Simulation summary

According to LC-ωPBE-D3(BJ)/SMD//B3LYP-D4, aqueous-phase Ge–O bond scission by HF + H$_3$O⁺ in the GeO$_2$ model cluster Ge(OH)$_3$-OGeH$_3$ (3 extra explicit H2O, [preassociated etchant] = 1 M, associative alternative to the lowest-energy path found) (remark: this method missed its lab check) has a largest free energy barrier at 25 °C measured from the reactants or any preceding minimum of 44.9 kJ/mol.
According to PBE0-D3(BJ)/SMD//B3LYP-D4, the aqueous cleavage of the P-O bond of PO(OH)2-OSi(OH)3 (a cluster model of phosphosilicate glass) by water (helped by H3PO4) (with 3 extra explicit water molecules and 1 M etchant, via an associative route other than the lowest route identified) (remark: this method missed its lab check) has a largest free energy barrier at 25 °C measured from the reactants or any preceding minimum of 118.9 kJ/mol.